Calculations on BaGa$_{2}$Si$_{2}$Se$_{8}$ (space group P422) with r2SCAN+rVV10 yield a K$_{0}$ of 22 GPa.
With HSE, we obtain for Cs$_{2}$HgSiTe$_{4}$ (space group C2) a theoretical E$_{g}$ (direct) of 2.18 eV.